DFT results

Hf2TiN3 in C2/m, Hf_Ti (q = 0), supercell size: 36 atoms; PBE; DOS within ~0.4 eV of EF 0.352 states/eV per atom
MoSi2-type AlAu2, (001) facet, film 13.1 angstroms in thickness; PBEsol (remark: doubtful); DOS within ~0.2 eV of EF 0.269 states/eV per atom
ScCu3In2O6 in C2/m; r2SCAN+rVV10; cell volume per atom 13.3 Å^3/atom
Sn2GeSiO8 in Pm; PBEsol; ε(0) 13.6
metallic silver (Ag), (111) facet, film 4.7 angstroms in thickness; SCC-DFTB (tight binding); computed VBM–CBM gap 0.00 eV; vs lab value: bulk Ag (Fm-3m): band gap = 0 eV (a metal, no gap)
ilmenite-type LiNbO3 in R-3; PBEsol; computed minimum direct band gap 3.957 eV; vs lab value: LiNbO3 (R3c): smallest direct gap = 3.8 eV (single crystal, optical absorption)
SnSi5 in P21/m, neutral Si vacancy (site 1 of 5), 24-atom cell, Sn-rich; LDA (remark: doubtful: it includes the strain energy of another functional's geometry); E_f 2.56 eV
quicksilver (Hg), (001) slab, thickness ≈ 8 Å, Zn substituted for the outermost Hg; WC; computed VBM–CBM gap 0.00 eV